Calculated properties

PBEsol gives Sr2AuO2Cl (space group R-3m) a lowest optical phonon at the zone centre (negative if imaginary) of 53.86 cm⁻¹, a mean electronic relative permittivity of 3.849, a long-wavelength refractive index (mean over directions) of 1.962 and a birefringence (extraordinary less ordinary index) of -0.039. MACE-MPA-0 (machine-learned potential) predicts that tetragonal MgAg2GeSe4 (space group I-42m) (on the lattice of MgAg2SnSe4) has a lowest optical phonon at the zone centre (negative if imaginary) of 39.78 cm⁻¹. PBEsol gives Fe4Ga3 (space group I4/mmm) (on the lattice of Fe4Al3) a lowest optical phonon at the zone centre (negative if imaginary) of 93.71 cm⁻¹. r2SCAN gives rhombohedral Sr2RuGa (space group R3m) a lowest optical phonon at the zone centre (negative if imaginary) of 71.26 cm⁻¹.